We ran hybrid DFT (HSE06) on Cr2MgO5 (space group Cmcm) and found that its magnetization M is 0.50 μ_B/atom. When AlGa2Mn3 (space group Cmmm) ([010], [001] shear strain component = +1.5%) is calculated with DFT (LDA), the magnetization M is 1.20 μ_B/atom. When ErBa2PO6 (space group Fm-3m) (+1.6% uniaxial deformation along [110]) is calculated with BLYP+U, the magnetization M is 0.30 μ_B/atom. When PdFe4Ta (space group F-43m) is calculated with vdW-DF-cx, the magnetization M is 1.22 μ_B/atom. When AuNi (space group P4/nmm) (at a pressure of 2 GPa) is calculated with rMS-RPBEl, the magnetization M is 0.32 μ_B/atom. We ran AM05 on PtNiF6 (space group R-3) and found that its magnetization M is 0.25 μ_B/atom. When PtNiF6 (R-3) is measured, the saturation moment per atom is 0.136 μB (LiSbF6 type, 4.2 K, magnetization vs 1/H). When AlCoIrHf (space group F-43m) is calculated with DFT (LDA) (remark: doubtful: the smearing may have much effect on the result), the magnetization M is 0.13 μ_B/atom. We ran DFT (PBEsol) on NiRh2TiB (space group P4/mmm) and found that its magnetization M is 0.12 μ_B/atom.